Simulation summary

[DD-r2SCAN] zinc-blende ZnS [F-43m, cubic], hydrogen interstitial next to a sulfur-site vacancy, charge-state-specific ground-state geometry (remark: not checked against measurements): P_min (q = +1, E_F at VBM), lowest principal value of the elastic dipole tensor P_ij (P > 0 for expansion) = -3.2 eV, P_2 (principal elastic dipole components ordered P_1 ≤ P_2 ≤ P_3, positive = expansive), q = +1, E_F = E_VBM = 2.6 eV, P_1 in the +1 charge state for E_F = E_v (elastic dipole principal values ordered P_1 ≥ P_2 ≥ P_3, positive for dilatation of the crystal) = 3.4 eV
[rev-vdW-DF2//r2SCAN+rVV10] HF/InP(110) (4.1 molecules nm⁻² adsorbed on the clean surface), removal of one surface atom as InF3(g), in-plane supercell area: 1.47 nm2 (remark: not checked against measurements; a rebuilt layer, which a real surface needn't reach; an upper bound): energy required for removal at the least strongly held site found, any ligands being taken from the surface = 3.73 eV